HSE06+D3(BJ) predicts that trigonal ordered Hf0.2Ti0.8S0.8Se1.2 (space group No. 156) (uniaxially strained by -3.6% along [1-100]) has a theoretical electronic band gap of 0.00 eV. HSE06 predicts that monoclinic Rb2InScS4 (space group No. 10) has a theoretical electronic band gap of 2.40 eV. PBEsol gives tetragonal Ta3V2 (space group No. 139) a theoretical electronic band gap of 0.00 eV. DD-r2SCANH gives WAlO4 (space group C2/m) (+2% biaxial strain in the (001) plane, other dimensions held) a theoretical electronic band gap of 2.76 eV. HSE06 gives tetragonal Ca2HfSe4 (space group No. 139) a theoretical electronic band gap of 0.53 eV. HSE06 predicts that monoclinic CaSn2O5 (space group No. 15) has a theoretical electronic band gap of 3.33 eV. HSE06 gives cubic LaPt3 (space group No. 221) (at the lattice parameters of LaSn3) a theoretical electronic band gap of 0.00 eV. HSE06 gives rhombohedral ordered In0.75Al0.25N (space group No. 160) a theoretical electronic band gap of 1.13 eV.